Calculated properties

At the r²SCAN on r²SCAN+rVV10 geometries level, HfS2 (P-3m1) with N replacing 1.04% of the S atoms, i.e. 3.1×10²⁰ N atoms per cm³ (ordered uncharged dopants in a bulk layered crystal, r2SCAN+rVV10-optimized lattice of the undoped material, spin-orbit effects ignored) (remark: not checked against measurements) shows a calculated bandgap of the undoped material of 1.387 eV.
According to LAK on r²SCAN+rVV10 geometries, 2H-WSe2 (space group P63/mmc) with P replacing 1% of the Se atoms (3.2×10²⁰ cm⁻³) (ordered uncharged dopants in a bulk layered crystal, r2SCAN+rVV10-optimized lattice of the undoped material, spin-orbit effects ignored) (remark: not checked against measurements) has a calculated bandgap of the undoped material of 1.201 eV.